DFT results

Compound, Symmetry, Theory, Heat of formation [eV/atom]
Ag1 K2 Se6 U2, C2/m, r2SCAN+rVV10, -1.30
Ir1 Nb2 Ni1, P4/mmm, r²SCAN, -0.38
Rb2NaAlSb2, Ibam, r2SCAN+rVV10, -0.61
Mg6Pd5Zn, Immm, r²SCAN, -0.62
La6Sn2N, Fm-3m, r²SCAN, -0.80
Cr1 Ni2 Rh1, P4/mmm, r²SCAN, -0.04
B2 F8 In3, R-3m, r²SCAN, -2.46
F1 H3 Mg2, Cmcm, r²SCAN, -1.14
C5H11O6P, P-1, r2SCAN+rVV10, -0.71
C11H9Cl2N3O, P-1, r2SCAN+rVV10, -0.10
Ba6 Ir1 Sr1, C2/c, r²SCAN, -0.16
Ag2 Cu1 F6 Hg1, P21/c, r2SCAN+U, -1.51
Ba4 Mo3 O12 Y1, Immm, r2SCAN+U, -2.85
Ni1 Si3 Zr3, C2/m, r²SCAN, -0.97
NaTlZrBr6, P-31c, r2SCAN+rVV10, -1.49
Bi4 La5 Te1, Immm, r2SCAN+rVV10, -1.43
Sc2Ge, Pnma, r²SCAN, -0.74
H1 O2 Pa1 Se1, P21/m, r²SCAN, -2.33
Ba3 In4 Rh2, C2/m, r²SCAN, -0.51
I2 Se2 Ta1, C2/m, r2SCAN+rVV10, -0.59
Ba1 In9 Ru2, P6/mmm, r²SCAN, -0.31
Ag2 Se2 Sr1, P-3m1, r2SCAN+rVV10, -1.02
Al1 La4 Si3, Pmm2, r²SCAN, -0.73
Zr4Cu2C, Fd-3m, r²SCAN, -0.39